Calculated properties

| Compound | Space group | System | Theory | Remark | Top optical phonon [cm⁻¹] |
|---|---|---|---|---|---|
| hexagonal GeC | No. 187 | -2% biaxial strain in the (0001) plane | DFT (r2SCAN) | without LO-TO splitting | 925 |